Calculated properties

Calculations on ClF3 adsorbed on OH-terminated amorphous HfO2 (6.7 OH nm⁻²) (coverage 0.84 per nm², intact) with r²SCAN+rVV10 (remark: one small patch, and a learned potential made the glass; at best metastable, as a reacted form is lower in r2SCAN+rVV10) yield a shortest interfacial F-Hf bond, adsorbate F to substrate Hf of 2.37 Å, a shortest interfacial Cl-O bond, adsorbate Cl to substrate O of 1.95 Å, a d_min(H···F) for O-H···F hydrogen bonds donated by the surface of 1.83 Å and a largest-magnitude change in Cl-F bond length on adsorption (signed) of 0.136 Å.